First-principles data

[r2SCAN+rVV10 shifted to the HSE06 gap] (HCl)2(Br2) [No. 2]: Abbe number = 19
[r2SCAN+rVV10 shifted to the HSE06 gap] C15H17N5O [No. 2]: Abbe number = 6.3
[r2SCAN+rVV10 shifted to the HSE06 gap] C12H11BrN2O2 [No. 2]: Abbe number = 12
[r2SCAN+rVV10 shifted to the HSE06 gap] C15H12N4O2 [No. 2]: Abbe number = 5.0
[r2SCAN+rVV10 shifted to the HSE06 gap] C26H34N8NiO6S2 [No. 2]: Abbe number = 11
[r2SCAN+rVV10 shifted to the HSE06 gap] C22H30O6S2 [P-1]: Abbe number = 4.9
[r2SCAN+rVV10 shifted to the HSE06 gap] KBr2Cl [No. 8]: Abbe number = 12
[r2SCAN+rVV10 shifted to the HSE06 gap] N2O [Pnma]: Abbe number = 46
[r2SCAN+U shifted to the HSE06 gap] Li6V2OF11 [P1]: Abbe number = 6.0
[r2SCAN shifted to the HSE06 gap] CsF2 [I4/mmm]: Abbe number = 27
[r2SCAN shifted to the HSE06 gap] Na6BiF12 [No. 2]: Abbe number = 5.2
[r2SCAN+rVV10 shifted to the HSE06 gap] C8H5F3N2O [No. 2]: Abbe number = 13
[r2SCAN+rVV10 shifted to the HSE06 gap] C19H16N2O4 [No. 1]: Abbe number = 12
[r2SCAN+rVV10 shifted to the HSE06 gap] Rb2FeSe2 [Ibam]: Abbe number = 5.7
[r2SCAN+rVV10 shifted to the HSE06 gap] C13H10O4 [No. 2]: Abbe number = 5.7
[r2SCAN+rVV10 shifted to the HSE06 gap] C12H7NO3 [No. 2]: Abbe number = 7.1
[r2SCAN+rVV10 shifted to the HSE06 gap] C11H11NOS2 [No. 2]: Abbe number = 8.4
[r2SCAN+rVV10 shifted to the HSE06 gap] (HCl)(Cl2) [No. 2]: Abbe number = 27
[r2SCAN+rVV10 shifted to the HSE06 gap] C10H9ClO3 [No. 2]: Abbe number = 8.2
[r2SCAN+rVV10 shifted to the HSE06 gap] CsIBr2 [No. 166]: Abbe number = 13
[r2SCAN shifted to the HSE06 gap] SrPdF5 [No. 15]: Abbe number = 5.0
[r2SCAN+rVV10 shifted to the HSE06 gap] C16H12F3NO4 [P-1]: Abbe number = 5.5
[r2SCAN+rVV10 shifted to the HSE06 gap] C14H14N2S3 [No. 2]: Abbe number = 7.0
[r2SCAN+U shifted to the HSE06 gap] SrLaVO4 [No. 9]: Abbe number = 4.3
[r2SCAN+rVV10 shifted to the HSE06 gap] C15H8BrNS2 [No. 2]: Abbe number = 7.6
[r2SCAN+rVV10 shifted to the HSE06 gap] C14H12FNO2 [No. 7]: Abbe number = 11
[r2SCAN+rVV10 shifted to the HSE06 gap] C16H15N3O3S [P-1]: Abbe number = 5.9
[r2SCAN+rVV10 shifted to the HSE06 gap] C6H6I2N2O [No. 2]: Abbe number = 9.9
[r2SCAN+rVV10 shifted to the HSE06 gap] C4H10N8O6Sr [No. 2]: Abbe number = 10
[r2SCAN+rVV10 shifted to the HSE06 gap] CsSBr2 [No. 5]: Abbe number = 5.4
[r2SCAN+rVV10 shifted to the HSE06 gap] C18H15ClN2 [P-1]: Abbe number = 8.7
[r2SCAN+rVV10 shifted to the HSE06 gap] C9H10N4O2 [No. 2]: Abbe number = 7.9